## ordered In0.75Ga0.25Se (Cm), +1.2% uniaxial deformation along [010]
r2SCAN+D3(BJ)-ATM results
energy relative to the unstrained cell: 0.827 meV/atom
uniaxial stress, positive in tension: 0.764 GPa